Calculated properties

According to r²SCAN, tetragonal Ti2TaCo (space group P4/mmm) has an ε_2^inter(3 eV) of 22 and an ε_2^inter(5 eV) of 12.